DFT results

DFT (r2SCAN) run on NbPtCu4 (F-43m, No. 216) finished: reflectance (450 nm) = 50 %, reflectance (550 nm) = 57 %, reflectance (633 nm) = 53 %, reflectance (650 nm) = 53 %
DFT (r2SCAN) run on CsCu5Se3 (Pmma, No. 51) finished: bulk over shear modulus = 2.67, longitudinal sound speed = 2.88 km/s, transverse sound speed = 1.44 km/s, mean sound speed = 1.62 km/s, Debye temperature = 176 K, minimum lattice thermal conductivity = 0.43 W/(m K)
DFT (r2SCAN) run on V6Au2CN (P4/mmm) finished: nearest neighbours (V–N) = 1.99 Å, nearest neighbours (V–C) = 2.00 Å, nearest neighbours (V–Au) = 2.83 Å
r2SCAN+rVV10 run on SbS2 (C2/m) finished: hole density of states mass = 1.3 m_e, effective density of valence states at 300 K = 3.8e+19 per cm³, distance to the next valence band = 0.53 eV